Simulation summary

Formula	System	Functional	Remark	F–H bond length [Å]	F–Zr(surf) bond length [Å]	H-to-acceptor separation in the H bond donated to oxygen [Å]	Vertical distance above the highest heavy atom of the adsorbate-free surface [Å]
hydroxylated (-111) surface of monoclinic ZrO2 with 4.5 bridging OH groups per nm²	F atom (bonded to H, and to Zr of the surface; donating an H bond to O) of intact adsorbed HF, coverage 0.75 per nm²	r2SCAN+rVV10	at best metastable, as a reacted form is lower	1.08	2.26	1.28	0.3